crystal & symmetry & case & theory & remark & result \\
\hline
Mo3Si & Pm-3n & dissolved Ru, rich limits set by the pure elements or spontaneous vacancies, ignoring other compounds & RPBE on r2SCAN geometries & the same calculation in r2SCAN missed its lab check; this route is in doubt & equilibrium activation energy Q for diffusion via Mo vacancies in the Mo-rich limit, measured from its lowest-energy site 4.44 eV; equilibrium activation energy for diffusion by the Mo vacancy mechanism, relative to its most stable site (Si-rich limit) 3.97 eV \\
the aqueous cleavage of the Ge-Se bond of GeH2(OH)-SeGeH3 (a cluster model of GeSe) by HCl & - & 3 further explicit waters, etchant at 1 mol/L, its parts already together, associative path & ωB97M-V/SMD//B3LYP-D4 & this method missed its lab check & gas-phase electronic energy component of the Gibbs free energy of activation at 25 °C -31.4 kJ/mol; continuum solvation correction ΔΔG_solv to the free-energy barrier at 25 °C 32.0 kJ/mol; ZPE contribution to ΔG‡ at 25 °C 5.7 kJ/mol; thermal enthalpy correction to ΔG‡ (excluding ZPE) at 25 °C 1.8 kJ/mol; −TΔS contribution to ΔG‡ at 25 °C 49.2 kJ/mol \\
the aqueous cleavage of the W-N bond of WO2(OH)-NHWO2OH (a cluster model of the oxidised surface of a nitride of W) by HF & - & 3 further explicit waters, etchant at 1 mol/L, a path on which the metal first binds the new group & ωB97M-V/C-PCM//B3LYP-D4 & this method missed its lab check; the change with temperature is unreliable; the metal has fewer neighbors than in many solids, so may react far more easily than its film; the metal may hold too few waters; ωB97M-V's barriers on metals are below measured ones; forms with a further bridge, which can be much lower, were left out & log10 of the per-bond transition state theory rate in s⁻¹ at 80 °C in 1 M etchant 12.9 \\
amorphous Si$_3$N$_4$ slab terminated by NH$_2$ (4.3 nm⁻²) and NH (4.3 nm⁻²) & - & C atom (in a molecule with no bond to the surface; bonded to H, 2 C and Ru; one of 8 alike) of intact adsorbed Ru(EtCp)2, coverage 0.86 per nm² & r2SCAN on r2SCAN+rVV10 geometries & one small patch, and a learned potential made the glass; the surface is metastable, as it has a lower form & ground-state q$_{Bader}$(C) -0.23 e; Bader charge of C with the core hole (hole charge included) -1.24 e; screening electrons gained by the adsorbate with the core hole (Bader count, which overstates charge transfer) 0.06; range of initial-state C 1s core-level shifts among like atoms (max − min) 0.19 eV \\
CH$_3$-terminated Si(111) (one CH$_3$ per top-layer Si) & - & etch step (*Si)3Si(CH3) + HF(g) + HF(g) → (*Si)3SiF + CH4(g) + HF(g) (HF replacing CH3, with a second HF as the proton's relay), 1.15 nm² cell & r2SCAN+rVV10 & its k-points omit Γ, so the gap may be too wide & HOMO level of the slab before the etch step (E$_{vac}$ = 0) -4.10 eV; slab LUMO energy vs. vacuum before the reaction step -2.71 eV; E$_{HOMO}$ of the reacted slab (E$_{vac}$ = 0, any gas product removed) -4.30 eV \\
pristine β-Ga$_2$O$_3$(010) & - & C atom (bonded to 3 H and C) of intact adsorbed EtSH, coverage 0.73 per nm² & r2SCAN on r2SCAN+rVV10 geometries & the surface is metastable, as it has a lower form; at best metastable, as a reacted form is lower & ground-state q$_{Bader}$(C) -0.01 e; Bader charge of C with the core hole (hole charge included) -1.13 e; screening electrons gained by the adsorbate with the core hole (Bader count, which overstates charge transfer) 0.16 \\
aqueous Si-OH at a bridgehead of the cage Si(OSiH2O)3SiH & - & before any attack on the bond shown by the dash & ωB97M-V/SMD//B3LYP-D4 & - & Wiberg bond order between the central Si and the leaving O 0.79; partial charge on the central Si from IAO population analysis 1.95 e; intrinsic atomic orbital (IAO) charge of the departing oxygen -0.90 e; highest occupied orbital eigenvalue ε$_H$ -10.723 eV; lowest virtual orbital energy ε$_L$ (possibly a diffuse state) 0.723 eV \\
N on O's site near the interface of amorphous Al2O3 on amorphous InGaZnO4 & - & 2.5 Å into the amorphous InGaZnO4 from interface 1 & HSE & one site in one model; a metastable level; the glass itself may hold the carrier; includes a wider rearrangement of the stack; this method missed its lab check & (+5/+4) charge transition level above the a-InGaZnO$_4$ VBM 2.26 eV \\
baddeleyite-type HfO$_2$ & - & H–Y complex (H$_{i}$–Y$_{Hf}$), charge +1, spin 1/2, about C1 symmetry, nucleus: O with 3 Hf at 2.06 to 2.16 Å, 2.64 Å from the atom with the most spin & DD-PBE0 on HSE06 geometries & - & ¹⁷O isotropic hyperfine coupling constant -14.0 MHz; ¹⁷O dipolar hyperfine coupling T (A∥ = a$_{iso}$ + 2T) -15.4 MHz; ¹⁷O nuclear quadrupole coupling e²Qq/h -1.43 MHz; local spin population from Voronoi analysis 0.091 electrons \\
Al1 N1 Ti2 & No. 194 & MAX-phase structure, in shear on (0001) along [1-100], other stresses relaxed & r²SCAN & - & length of the most stretched Ti–Al bond at 0% shear strain 2.822 Å; length of the most stretched Ti–Al bond at 1.4% shear strain 2.846 Å; length of the most stretched Ti–Al bond at 3.5% shear strain 2.889 Å; length of the most stretched Ti–Al bond at 7% shear strain 2.978 Å; length of the most stretched Ti–Al bond at 10.5% shear strain 3.105 Å; length of the most stretched Ti–Al bond at 12.2% shear strain 3.196 Å \\
Ir diffusion in bulk fcc Rh & - & - & r²SCAN & this method missed its lab check & E$_m$ of the Ir–vacancy complex on Rh sites 2.29 eV \\
gas-phase silylation Pt(CH3)3Cp + SiH4 → Pt(SiH3)(CH3)2Cp + CH4 & - & - & PBE0-D3(BJ)//ωB97X-D3(BJ) & not checked against measurements; part of the path wasn't followed, so the barrier may be higher; a lower saddle may exist; one step's saddle wasn't found in DFT & ΔH$_{TS}$ (298 K, singlet, step 1 of 2, vs. separated reactants) 122.0 kJ/mol \\
CH$_3$CHCH* dissociation to CH$_3$CCH* + H* at the (100) surface of iridium & - & - & RPBE//rev-vdW-DF2 & not checked against measurements & surface reaction energy ΔE, each adsorbate in its own cell -0.94 eV \\
W(001)/Hf$_{0.5}$Zr$_{0.5}$O$_2$/W(001) heterostructure with Hf$_{0.5}$Zr$_{0.5}$O$_2$ in the orthorhombic phase & - & Hf atom (bonded to 3 O at 2.03 to 2.10 Å, 2 W at 3.12 to 3.29 Å and 1 Hf at 3.39 Å; 2.3 Å from the defect's centre; 2.1 Å into the orthorhombic Hf0.5Zr0.5O2 from the electrode's outer plane that the polarization points towards) at an O vacancy (4.1 Å into the orthorhombic Hf0.5Zr0.5O2 from the electrode's outer plane that the polarization points towards) in a stack & r2SCAN ΔSCF & atoms' shifts narrowly missed their lab check; one small model of the interface; the oxide's binding energies are probably too high & Hf 4f BE shift vs. HfF$_4$(g) (solid from E$_F$, gas from E$_{vac}$) -9.74 eV \\
amorphous indium gallium zinc oxide with an atomic ratio of In:Ga:Zn = 1:4:1 & - & 12 O atoms (those within 4 Å of the defect) at an O vacancy (charge +2; the missing O was bonded to 1 In, 2 Ga and 1 Zn; nearest metals Ga at 1.9 Å, Zn at 2.2 Å, In at 2.3 Å, Ga at 2.4 Å and Ga at 3.5 Å) & r²SCAN & not checked against measurements; a learned potential made the glass; includes a lasting rearrangement of the glass; without the cell's charged background, about 0.2 eV higher per unit of positive charge & site-averaged initial-state O 1s CLBE shift relative to the same sites without the defect 0.15 eV \\
an O vacancy near the interface of amorphous Al2O3 on amorphous SiO2 & - & 1.2 Å into the amorphous Al2O3 from interface 1 & r²SCAN & one site in one model; a metastable level in HSE06; the glass itself may hold the carrier; the defect moves or rebonds away from this site; the same calculation in HSE06 missed its lab check & (0/-1) charge transition level above the a-Al$_2$O$_3$ VBM 4.19 eV; (-1/-2) charge transition level above the a-Al$_2$O$_3$ VBM 4.15 eV \\
cubic GaAs & - & Ag dopant on a Ga site (AgGa), net spin 1 μB at charge -1 and 0 μB at charge -2 & r²SCAN & such values missed their lab check & emission FWHM at 0 K for electron capture in charge state -1 0.09 eV; PL band width W(0 K) for hole capture by the -2 state 0.07 eV \\
Ca1 Si2 & No. 166 & vacancy–Cl complex (V$_{Si}$–Cl$_{i}$), vacancy on the 6c Si site whose nearest neighbor is Si at 2.38 Å & RPBE + defect scattering theory & not checked against measurements & average residual resistivity per at.% over crystal directions, dilute limit 99.7 μΩ cm per at.% \\
hydroxyl-terminated hexagonal La$_2$O$_3$(0001) with a surface OH density of 10.0 nm⁻² & - & band of the O-H stretch of weakly hydrogen-bonded OH bonded to Hf and two La (one mode per cell) at the reacting site after the step O-HfCl3* + H2O → O-HfCl2(OH)* + HCl (earlier: HfCl4 binds at O-H and loses Cl as HCl), 1.2 nm² cell & rev-vdW-DF2 & not checked against measurements; one of several forms of this termination; the product may have lower forms & IR intensity per cell from the dynamic dipole normal to the surface 7.9 km/mol \\
aqueous oxidation of the Si-Ge bond of Si(OH)2-Ge on an edge of a ten-atom cage cut from silicon and capped with H, as on a (100) face, with Si elsewhere (a cluster model of SiGe) by peracetic acid & - & 3 further explicit waters, etchant at 1 mol/L, multistep oxidation & ωB97M-V/SMD//B3LYP-D4 & this method missed its lab check; the change with temperature is unreliable; ωB97M-V's barriers for Ge and SiGe are far above those from measured etch rates & maximum Gibbs energy rise from the reactants or any minimum to a later transition state at 80 °C 83.5 kJ/mol; log10 of the per-bond transition state theory rate in s⁻¹ at 80 °C in 1 M etchant 0.5 \\
o-phase Hf$_{0.5}$Zr$_{0.5}$O$_2$(100) on an amorphous SiO$_2$ layer & - & O atom (bonded to 1 Si at 1.63 Å, 1 Zr at 2.15 Å and 1 Hf at 2.24 Å; 2.8 Å from the defect's centre; at the interface) at an O vacancy (charge -2; 0.4 Å into the orthorhombic Hf0.5Zr0.5O2 from the interface) in a stack & HSE06 ΔSCF & atoms' shifts narrowly missed their lab check; one small model of the interface; the alloy is an ordered stand-in & O 1s binding energy shift with respect to the same atom without the defect -2.75 eV \\
anatase cell of 16 TiO$_2$ units in which scandium replaces 1 of the titanium atoms and chlorine replaces 1 of the oxygen atoms & - & lowest arrangement found, stress-free, space group Pm, the ideal anatase cell's axes a ≤ b & r2SCAN+rVV10 & not checked against measurements; the cell is polar, so this may be a frozen ferroelectric's response; includes local shifts around the defects & ionic polarization P$_{ion}$ (nominal charges) 5.2 μC cm⁻² \\
amorphous In-Zn oxide (In:Zn = 1:2) & - & O atom (bonded to 4 Zn; 2.85 Å from the defect) at an O vacancy with one H 2.5 Å away (charge -1; as H on metal; the missing O was bonded to 1 In and 3 Zn; the metals nearest to the vacant site are In at 1.6 Å, Zn at 1.8 Å, Zn at 1.8 Å, Zn at 2.1 Å and In at 3.4 Å) & LAK on r2SCAN geometries & such values missed their lab check; a learned potential made the glass; it may ionize in a larger cell; metals trap two of the electrons, and in HSE06 such forms are almost never as stable as charge +1; the sign means little, as η is near 1 & electric quadrupole coupling constant C_Q of the O-17 nucleus 1.12 MHz \\
gaseous AlCl2(OPh) & - & name: dichloro(phenoxo)aluminium & binary-encounter-Bethe (BEB) theory on G0W0 levels//ωB97X-D3(BJ) & not checked against measurements & Maxwellian electron-impact ionization rate coefficient at T$_e$ = 2 eV 6.4e-16 m³/s; Maxwellian electron-impact ionization rate coefficient at T$_e$ = 3 eV 5e-15 m³/s; Maxwellian electron-impact ionization rate coefficient at T$_e$ = 5 eV 3.2e-14 m³/s; Maxwellian electron-impact ionization rate coefficient at T$_e$ = 10 eV 1.7e-13 m³/s \\
α-Al$_2$O$_3$ (0001), clean surface & - & reaction Al* + 3 HCl(g) + en(g) → Al vacancy holding 3 H + AlCl3(en)(g) (en = ethylenediamine) at a top Al atom (originally bonded to 3 O), 1.37 nm² cell & ωB97M-V//r2SCAN+rVV10 & not checked against measurements & overall reaction energy, normalized per atom removed -3.28 eV \\
one N guest atom on suspended monolayer graphene with a V$_2$ vacancy in which the 4 rim carbons are replaced by O & - & at the transition state for passing through & HSE06-D3(BJ) on r2SCAN+rVV10 geometries & bonds of the sheet break open; the spin state depends on the k-mesh & net spin moment 1 μB \\
protolysis reaction RhCl3(g) + HN(CH3)2(g) → Rh(N(CH3)2)Cl2(g) + HCl(g) & - & - & r2SCAN-D4//ωB97X-D3(BJ) & the same calculation in ωB97M-V missed its lab check on activation energies; a ground state's spin is unsure & enthalpy of activation at 298 K (singlet pathway, from separated reactants) -54.6 kJ/mol \\
SiO$_2$(101) (α-cristobalite, 4.9 single silanols/nm²) & - & band of the O-H stretch of weakly hydrogen-bonded OH bonded to Si (the lower in wavenumber of 2 such; one mode per cell) at the reacting site after the step O-SiMe3* + AlMe3 → O-AlMe2* + SiMe4 (earlier: SiMe3(NMe2) binds at O-H and loses NMe2 as HNMe2), 1.6 nm² cell & rev-vdW-DF2 & the product may have lower forms & average interatomic distance in the bonds that stretch 0.976 Å \\
polar orthorhombic (Pca21) ZrO$_2$ with Zn on 3.12% of the cation sites and W on 3.12% of the cation sites & - & stress-free, one quasi-random Zr30ZnWO64 cell, uniform polarization reversal with the polar and spacer layers swapping roles & HSE06 on r2SCAN+rVV10 geometries & the band's highest image may be no saddle; another path to the same state is lower & calculated bandgap (at the transition state) 4.41 eV \\
O vacancy with added F near the interface of amorphous Al$_2$O$_3$ on β-Ga$_2$O$_3$($\bar{2}$01) & - & 3.3 Å into the β-Ga2O3 from interface 1 & HSE & one site in one model; not checked against measurements & fluorine binding energy (positive when bound, relative to the free atom) for a charge-conserving reaction at q = +1 6.27 eV; binding energy (positive if bound) relative to a free F atom (Fermi level at the VBM of β-Ga2O3) 3.01 eV; binding energy (positive if bound) relative to a free F atom (Fermi level at mid-gap of β-Ga2O3) 5.11 eV; binding energy (positive if bound) relative to a free F atom (Fermi level at the CBM of β-Ga2O3) 4.94 eV \\
SiO$_2$ on strained Si$_{0.75}$Ge$_{0.25}$(110), lattice-matched in-plane to Si & - & Si dangling bond (backed by three Si, a centre of the Pb family) near the interface, 0.7 Å into the Si0.75Ge0.25 from interface 2, total charge 0, reaction: Si-H + H2O → Si-OH + H2 & HSE & one path at one site in one model; the bonds that change differ from those named; the reactants have a lower arrangement; not checked against measurements & reactant-state energy measured from the neutral passivated site and a gas-phase H$_2$O molecule at infinite separation 0.70 eV \\
HfSiO4 & I41/amd & B on Si's site next to F on O's site, charge +1, spin 1/2, about Cs symmetry, nucleus: Hf with 8 O at 2.04 to 2.38 Å, 2.38 Å from the atom with the most spin & DD-PBE0 on HSE06 geometries & the isotropic part lacks core polarization & A$_{iso}$(¹⁷⁷Hf) -8.03 MHz; ¹⁷⁷Hf anisotropic hyperfine parameter b (A∥ = a + 2b) -0.55 MHz \\